{"compound": "Mg5ZnO6", "space_group": "P-3m1", "system": "+0.75% biaxial strain in the (0001) plane", "method": "HSE", "calculated smallest direct gap [eV]": 5.299}
{"compound": "ferroelectric LiNbO3", "system": "+2.4% uniaxial deformation along [0001]", "method": "r²SCAN", "calculated smallest direct gap [eV]": 4.052, "observed": "unstrained LiNbO3 (R3c): smallest direct gap = 3.8 eV (single crystal, optical absorption)"}